Calculated properties

cubic BN (F-43m, cubic), B-site Zn, charge +1, spin 1, about C3v symmetry, nucleus: B with 4 N at 1.56 to 1.57 Å, 2.78 Å from the atom with the most spin, mean of 6 alike by DD-PBE0 on HSE06 geometries -> isotropic ¹¹B hyperfine coupling constant -1.77 MHz, b(¹¹B) (A∥ = a + 2b) 0.24 MHz, C_Q(¹¹B) -0.12 MHz, spin-up minus spin-down electron count in the atom's Voronoi cell -0.002 electrons